Simulation summary

Within HSE06 (on a learned potential's structures, which DFT didn't relax again where its forces were small, with any size correction from that potential's own relaxations, and in HSE06's lattice), tetragonal perovskite BaTiO3 is found to have a HSE06 migration barrier of interstitial Cu along the lowest-energy path of 1.121 eV.

tetragonal SrMoO4 (ion: Cu, by: interstitial, directions: 1) was studied in a search for hops corrected in HSE06 (with a learned potential, which alone relaxed some or all structures), where its HSE06 migration barrier of interstitial Cu along the lowest-energy path equals 0.959 eV.

RbK2TbV2O8 (P-3m1) was studied in a search for hops corrected in HSE06 (with a learned potential, which alone relaxed some or all structures), where its HSE06 migration barrier of interstitial Cu along the lowest-energy path equals 0.698 eV.

dolomite-type BaTi(BO3)2 was studied in HSE06 (on a learned potential's structures, which DFT didn't relax again where its forces were small, with any size correction from that potential's own relaxations, and in HSE06's lattice), where its HSE06 migration barrier of interstitial Cu along the lowest-energy path equals 0.125 eV.

LuWO4 (Cmmm) (ion: Cu, by: interstitial, directions: 1) was studied in a search for hops corrected in HSE06 (with a learned potential, which alone relaxed some or all structures), where its HSE06 migration barrier of interstitial Cu along the lowest-energy path equals 0.324 eV.

Within HSE06 (on a learned potential's structures, which DFT didn't relax again where its forces were small, with any size correction from that potential's own relaxations, and in HSE06's lattice), Mg6ZnMnO8 (P4/mmm) (remark: here with no correction for the supercell's size) is found to have a HSE06 migration barrier of interstitial Cu along the lowest-energy path of 0.575 eV.

Within HSE06 (on a learned potential's structures, which DFT didn't relax again where its forces were small, with any size correction from that potential's own relaxations, and in HSE06's lattice), Pr2Sn2O7 (Fd-3m) is found to have a HSE06 migration barrier of interstitial Cu along the lowest-energy path of 1.725 eV.

Within a search for hops corrected in HSE06 (with a learned potential, which alone relaxed some or all structures), Hf3GeO8 (I-42m) (ion: Cu, by: interstitial, directions: 1) is found to have a HSE06 migration barrier of interstitial Cu along the lowest-energy path of 1.26 eV.

Within HSE06 (on a learned potential's structures, which DFT didn't relax again where its forces were small, with any size correction from that potential's own relaxations, and in HSE06's lattice), MnZrO3 (R3c) is found to have a HSE06 migration barrier of interstitial Cu along the lowest-energy path of 0.234 eV.

BaGe4O9 (P321) was studied in a search for hops corrected in HSE06 (with a learned potential, which alone relaxed some or all structures), where its HSE06 migration barrier of interstitial Cu along the lowest-energy path equals 1.276 eV.

Within a search for hops corrected in HSE06 (with a learned potential, which alone relaxed some or all structures), NaSi2N3 (Cmc2_1) is found to have a HSE06 migration barrier of interstitial Cu along the lowest-energy path of 0.83 eV.

Zn3WN4 (Pmn21) was studied in a search for hops corrected in HSE06 (with a learned potential, which alone relaxed some or all structures), where its HSE06 migration barrier of interstitial Cu along the lowest-energy path equals 0.525 eV.

Within HSE06 (on a learned potential's structures, which DFT didn't relax again where its forces were small, with any size correction from that potential's own relaxations, and in HSE06's lattice), orthorhombic LaGaO3 (Pnma) (remark: here with no correction for the supercell's size) is found to have a HSE06 migration barrier of interstitial Cu along the lowest-energy path of 0.447 eV.

KNbTeO6 (P-31c) was studied in a search for hops corrected in HSE06 (with a learned potential, which alone relaxed some or all structures), where its HSE06 migration barrier of interstitial Cu along the lowest-energy path equals 0.372 eV.

Within a search for hops corrected in HSE06 (with a learned potential, which alone relaxed some or all structures), MnV2O5 (Cmcm) (remark: here with no correction for the supercell's size) is found to have a HSE06 migration barrier of interstitial Cu along the lowest-energy path of 0.583 eV.

MgAl2SiN4 (I-42m) was studied in a search for hops corrected in HSE06 (with a learned potential, which alone relaxed some or all structures), where its HSE06 migration barrier of interstitial Cu along the lowest-energy path equals 1.195 eV.

Ba3Fe3SbSi2O14 (P321) was studied in HSE06 (on a learned potential's structures, which DFT didn't relax again where its forces were small, with any size correction from that potential's own relaxations, and in HSE06's lattice) (remark: here with no correction for the supercell's size), where its HSE06 migration barrier of interstitial Cu along the lowest-energy path equals 0.589 eV.

Within a search for hops corrected in HSE06 (with a learned potential, which alone relaxed some or all structures), SrV2O5 (Pmmn) is found to have a HSE06 migration barrier of interstitial Cu along the lowest-energy path of 0.081 eV.

Gd4N2S3 (C2/m) (ion: Cu, by: interstitial, directions: 1) was studied in a search for hops corrected in HSE06 (with a learned potential, which alone relaxed some or all structures), where its HSE06 migration barrier of interstitial Cu along the lowest-energy path equals 1.092 eV.

Gd3YO6 (Ia-3) (ion: Cu, by: interstitial, directions: 1) was studied in a search for hops corrected in HSE06 (with a learned potential, which alone relaxed some or all structures) (remark: here with no correction for the supercell's size), where its HSE06 migration barrier of interstitial Cu along the lowest-energy path equals 0.986 eV.

Within a search for hops corrected in HSE06 (with a learned potential, which alone relaxed some or all structures), ilmenite-type MnGeO3 (R-3) (ion: Cu, by: interstitial, directions: 1) is found to have a HSE06 migration barrier of interstitial Cu along the lowest-energy path of 0.886 eV.

ordered ZnTe0.5Se0.5 (P-4m2) (ion: Cu, by: interstitial, directions: 1) was studied in a search for hops corrected in HSE06 (with a learned potential, which alone relaxed some or all structures), where its HSE06 migration barrier of interstitial Cu along the lowest-energy path equals 0.03 eV.

Within HSE06 (on a learned potential's structures, which DFT didn't relax again where its forces were small, with any size correction from that potential's own relaxations, and in HSE06's lattice), Li4Mn(BO3)2 (Pnnm) is found to have a HSE06 migration barrier of interstitial Cu along the lowest-energy path of 0.293 eV.

Within a search for hops corrected in HSE06 (with a learned potential, which alone relaxed some or all structures), TiSiO4 (F-43m) is found to have a HSE06 migration barrier of interstitial Cu along the lowest-energy path of 0.612 eV.